Simulation summary

## monoclinic ordered Ta₀.₅Nb₁.₅O₅ (Pm, #6)
PBE results
electron band mass: 1.17 mₑ

## tetragonal H2 La1 O2 Y1 (P4/nmm, #129)
PW91 results
electron band mass: 0.84 mₑ

## Ge2SeTe (P21/m), sheet, 1 layer
rev-vdW-DF2 results
remark: doubtful
electron band mass: 0.36 mₑ

## orthorhombic ordered Mg₀.₇₅Zn₀.₂₅S (Cmmm, #65)
PBEsol+D3 results
electron band mass: 0.27 mₑ

## cubic ordered Sn₀.₇₅Si₀.₂₅C (P4̄3m, #215)
r2SCAN results
electron band mass: 0.59 mₑ

## monoclinic ordered Ga₀.₅Al₀.₅Sb₀.₅As₀.₅ (Pm, #6)
PBE+D3(BJ) results
remark: doubtful: the gap is so narrow that the bands may be inverted
electron band mass: 0.03 mₑ

## CdMg3Zn2Se6 (P3m1)
r2SCAN+D4 results
electron band mass: 0.16 mₑ

## orthorhombic sodium selenate (Fddd, #70)
WC results
electron band mass: 0.55 mₑ

## cubic ordered Mg₂Sn₀.₅Si₀.₅O₄ (F4̄3m, #216)
PBEsol results
electron band mass: 0.33 mₑ

## orthorhombic ordered WS₁.₅Te₀.₅ (Pmc2₁, #26)
PBE+D3(BJ) results
remark: doubtful
electron band mass: 0.55 mₑ

## MgGeN2 (R3m)
PBE results
remark: doubtful: the gap is so narrow that the bands may be inverted
electron band mass: 0.12 mₑ

## CdI2-type tin diselenide, 2D slab, 2 layers
PBEsol+D3(BJ) results
electron band mass: 0.30 mₑ

## 2H-molybdenum ditelluride (P6₃/mmc, #194), 2D slab, 2 layers
r2SCAN results
electron band mass: 0.54 mₑ

## cubic ordered Na₂Se₀.₇₅S₀.₂₅ (Pm3̄m, #221)
WC results
electron band mass: 0.24 mₑ

## monoclinic lead nickel iodide PbNiI₄ (C2/m, #12)
rev-vdW-DF2 results
remark: doubtful
electron band mass: 0.77 mₑ

## Cd4ZnSe5 (Cm)
PW91 results
electron band mass: 0.06 mₑ

## monoclinic Hf1 S4 Se2 Zr2 (Cm, #8)
r2SCAN+D3(BJ) results
remark: doubtful
electron band mass: 0.60 mₑ

## MgZnCd2O4 (Amm2)
PBEsol results
electron band mass: 0.14 mₑ

## InAlO3 (R3c)
PBEsol results
electron band mass: 0.28 mₑ

## orthorhombic Ba1 O6 Sn1 Sr1 Ti1 (Pmmm, #47)
PBEsol results
electron band mass: 0.40 mₑ

## monoclinic ordered AgAsS₁.₅Se₁.₅ (Cm, #8)
PBE results
remark: doubtful: the gap is so narrow that the bands may be inverted
electron band mass: 0.17 mₑ

## triclinic lithium copper molybdenum oxide Li₂CuMo₂O₈ (P1̄, #2)
PBE results
electron band mass: 1.54 mₑ

## cubic ordered Ba₀.₅Sr₀.₅TiO₃ (Fm3̄m, #225)
PBEsol results
electron band mass: 0.55 mₑ

## trigonal Cd6 S1 Se1 Te4 (P3, #143)
r2SCAN results
electron band mass: 0.10 mₑ

## CaMg2WO6 (P21/c)
r2SCAN results
electron band mass: 1.06 mₑ

## CsRbPt3S4 (Fmm2)
RPBE results
remark: doubtful: it relaxed to a cell whose proportions differ from the given one's by over 8%
electron band mass: 1.18 mₑ

## 1T-HfS2 (P-3m1)
PBE+D3(BJ) results
electron band mass: 0.55 mₑ

## hexagonal Se1 Te1 W1 (P6₃mc, #186), 2D slab, 1 layer
PBE results
remark: doubtful
electron band mass: 0.38 mₑ

## orthorhombic titanium orthosilicate (Cmmm, #65)
PBEsol results
electron band mass: 0.82 mₑ

## monoclinic As1 B2 Ga1 N2 (Cm, #8)
PBE+D3(BJ) results
remark: doubtful: the gap is so narrow that the bands may be inverted
electron band mass: 0.35 mₑ

## monoclinic ordered W₀.₅Mo₀.₅S₂ (Cm, #8), 2D slab, 1 layer
PBE+D3(BJ) results
electron band mass: 0.43 mₑ

## tetragonal hafnium silicate (I4₁md, #109)
r2SCAN results
electron band mass: 1.43 mₑ